First-principles data

Sb substituting for Se (next to 3 Mg and 3 Pb) in MgPb3Se2Te2 (R3m) (1 in 8) was studied in r²SCAN, where its lattice constant a equals 4.393 Å, its mean distance from the doped site to its 6 nearest neighbours equals 3.075 Å and its change in volume per atom equals 0.786 %.